1. amorphous Si3N4 film surface with NH2 and NH site densities of 4.3 and 4.3 nm⁻², respectively, reaction N-H* + MoCp2H2 → N-MoH(C5H5)2* + H2 (MoCp2H2 = bis(cyclopentadienyl)dihydridomolybdenum) at a full inhibitor layer of acetylacetone (enol) (bound by Hacac + NH2* → C5H7O2* + NH3; 3.4 per nm²), less one molecule per cell,, 1.16 nm² supercell: r2SCAN+rVV10 (remark: a spectator ligand has slipped on or left its metal; an unconfirmed saddle; one patch of a glass that a learned potential made; the slab has a lower form) transition-state Bader charge of the reacting N atom -1.70 e, transition-state Bader charge of the reacting Mo atom 1.48 e